Calculated properties

Within HSE06+D3(BJ), ZnN2F2 (C2/m) (at 2 GPa) is found to have a theoretical E_g (direct) of 7.525 eV.
RbSnAlF6 (P1) (on the lattice of CsSnAlF6) was studied in DFT-PBEsol, where its softest optical mode frequency at q = 0 (negative if unstable) equals 48.54 cm^-1, its relative permittivity ε_r (electronic contribution, averaged over directions) equals 2.318 and its long-wavelength index of refraction (isotropic average) equals 1.523.
BaCaW2O8 (I-4) was studied in DFT-PBEsol, where its theoretical bandgap energy equals 4.24 eV.
La3As2P (P-3m1) was studied in DFT (r2SCAN), where its softest optical mode frequency at q = 0 (negative if unstable) equals 79.17 cm^-1.